Computed values

## Fm-3m SnF3(100) on Fm-3m SrS(100)
r²SCAN+rVV10 with HSE06 band edges results
valence band lineup (SnF3 measured from SrS): -1.85 eV
conduction band lineup (SnF3 measured from SrS): -1.29 eV

## interface of In0.1875Al0.125Ga0.6875As with In0.75Al0.1875Ga0.0625As on a (001) InP substrate
HSE06 + spin-orbit coupling results
conduction band lineup (In0.75Al0.1875Ga0.0625As measured from In0.1875Al0.125Ga0.6875As): -0.135 eV
valence band lineup (In0.1875Al0.125Ga0.6875As measured from In0.75Al0.1875Ga0.0625As): 0.0810 eV
calculated band gap of In0.1875Al0.125Ga0.6875As: 0.819 eV
calculated band gap of In0.75Al0.1875Ga0.0625As: 0.765 eV

## tetragonal WSi2 (001) deposited on SiO2 (100) (P41212), fit 4
r²SCAN+rVV10 with HSE06 band edges results
remark: this method failed a lab check: a barrier's change between two metals on one substrate
n-SBH: 2.84 eV
p-SBH: 4.72 eV
experiment: WSi2 on SiO2 (amorphous): Schottky barrier for electrons = 3.9 eV (film, SiO2 electron affinity taken as 0.9 eV, C-V)

## P42/mnm Ti2N(110) on Fm-3m Cu(110)
r²SCAN+rVV10 results
ideal work of separation (W_sep): 3.97 J m⁻²
d_min (film–substrate): 2.45 Å
CPD: -1.04 eV